[PBEsol ΔSCF on r²SCAN+rVV10 geometries] bare Mo(110), surface Mo atom (bonded to 10 Mo, and to 2 Cl and P of the adsorbate; 0.3 Å above the adsorbate-free surface's top heavy atom) beside reacted PCl3 (split into P (on Mo) and 3 × Cl (on Mo)), coverage 0.89 per nm² (remark: its lab check passed, but had no case like this; other products may be lower): Mo 3d5/2 XPS peak position on a Fermi-referenced binding-energy scale calibrated with one measured line = 227.99 eV, Mo 3d5/2 BE shift from the substrate signal = 0.09 eV
[r²SCAN ΔSCF on r²SCAN+rVV10 geometries] (101)-oriented α-cristobalite SiO₂ with a single-silanol surface concentration of 4.9 × 10¹⁴ cm⁻², Mo atom (in ClMoO2; bonded to 2 O and Cl, and to O of the surface) of the adsorbed product of the step O-SiMe3* + MoO2Cl2 → O-MoO2Cl* + SiMe3Cl (earlier: SiMe3(NMe2) binds at O-H and loses NMe2 as HNMe2), θ = 0.61 nm⁻² (remark: its lab check passed, but had no case like this; its calibration, in a metal, may not carry over; the product may have lower forms; less sure, as electrons probably drifted into a level that the hole pulls down; functionals disagree widely; less sure for a transition metal in a compound): Mo 3d5/2 binding energy (referenced to the vacuum level of the adsorbate-free surface, calibrated to one measured line) = 238.87 eV
[PBEsol ΔSCF on r²SCAN+rVV10 geometries] hydroxylated monoclinic HfO2(-111), with 2.3 terminal OH and 2.3 bridging OH per nm², Mo atom (in HMoO3; bonded to 3 O, and to 2 O of the surface) of the adsorbed product of the step O-MoO2Cl* + H2O → O-MoO2(OH)* + HCl (earlier: MoO2Cl2 binds at O-H and loses Cl as HCl), coverage 0.76 per nm² (remark: its lab check passed, but had no case like this; its calibration, in a metal, may not carry over; the product may have lower forms; less sure, as electrons probably drifted into a level that the hole pulls down; functionals disagree widely; less sure for a transition metal in a compound): Mo 3d5/2 binding energy (referenced to the vacuum level of the adsorbate-free surface, calibrated to one measured line) = 237.39 eV
[HSE06 ΔSCF on r²SCAN+rVV10 geometries] gaseous dichlorodioxomolybdenum (MoO2Cl2), Mo atom (bonded to 2 O and 2 Cl), isolated-molecule calculation (remark: its lab check passed, but lacked some of these elements; its calibration, in a metal, may not carry over; functionals disagree widely; less sure for a transition metal in a compound): Mo 3d5/2 binding energy (referenced to the vacuum level, calibrated to one measured line) = 240.27 eV
[r²SCAN ΔSCF on r²SCAN+rVV10 geometries] pristine Co(0001), Mo atom (in Cl2MoO; bonded to O and 2 Cl, and to 2 Co of the surface) of the adsorbed product of the step MoO2Cl2 → MoOCl2* + O*, θ = 1.19 nm⁻² (remark: its lab check passed, but had no case like this; its calibration, in a metal, may not carry over; the product may have lower forms; about the mean of a spin-split line; less sure for a transition metal in a compound): Mo 3d5/2 XPS peak position on a Fermi-referenced binding-energy scale calibrated with one measured line = 228.88 eV
[PBEsol ΔSCF on r²SCAN+rVV10 geometries] bare anatase TiO2(101), Mo atom (in Cl3MoO; bonded to O and 3 Cl, and to O of the surface) of reacted MoOCl4 (split into Cl3MoO (on O and Ti) and Cl (on Ti)), coverage 0.86 per nm² (remark: its lab check passed, but had no case like this; its calibration, in a metal, may not carry over; other products may be lower; less sure, as electrons probably drifted into a level that the hole pulls down; functionals disagree widely; less sure for a transition metal in a compound): Mo 3d5/2 binding energy (referenced to the vacuum level of the adsorbate-free surface, calibrated to one measured line) = 237.70 eV
[PBEsol ΔSCF on r²SCAN geometries] monoclinic HfO2(010) between Mo(110) electrodes, Mo atom (bonded to 10 Mo at 2.59 to 3.26 Å and 2 Hf at 2.96 to 3.55 Å; in the electrode's outer plane) in a stack (remark: atoms' shifts narrowly missed their lab check; one small model of the interface): Fermi-level-referenced Mo 3d5/2 binding energy (calibrated with one measured line) = 227.85 eV, Mo 3d BE shift vs. the electrode-interior average = -0.34 eV, initial-state component of the molybdenum 3d chemical shift from the mean peak position inside the electrode = -0.27 eV, Mo 3d final-state shift (screening part only) relative to the electrode-interior mean = -0.07 eV
[r²SCAN ΔSCF on r²SCAN+rVV10 geometries] amorphous InGaZnO4 with 6.9 OH per nm², Mo atom (in MoO2; bonded to 2 O, and to 2 O of the surface) of the adsorbed product of the step O-H* + O-MoO2Cl* → (O)2MoO2* + HCl (earlier: MoO2Cl2 binds at O-H and loses Cl as HCl), coverage 0.86 per nm² (remark: its lab check passed, but had no case like this; one small patch, and a learned potential made the glass; the surface is metastable, as it has a lower form; its calibration, in a metal, may not carry over; the product may have lower forms; less sure, as electrons probably drifted into a level that the hole pulls down; functionals disagree widely; less sure for a transition metal in a compound): Mo 3d5/2 binding energy (referenced to the vacuum level of the adsorbate-free surface, calibrated to one measured line) = 236.95 eV
[RPBE ΔSCF on r²SCAN+rVV10 geometries] O-precovered Ru(0001) (0.25 ML, hcp sites, 2×2), Mo atom (bonded to 5 Cl, and to O of the surface) of intact adsorbed MoCl5, θ = 0.99 nm⁻² (remark: its lab check passed, but had no case like this; its calibration, in a metal, may not carry over; at best metastable, as a reacted form is lower; about the mean of a spin-split line; less sure for a transition metal in a compound): Mo 3d5/2 XPS peak position on a Fermi-referenced binding-energy scale calibrated with one measured line = 228.63 eV